Simulation summary

1. orthorhombic BrClPb (space group Pnma): r2SCAN+rVV10 volume 27.1 Å³ per atom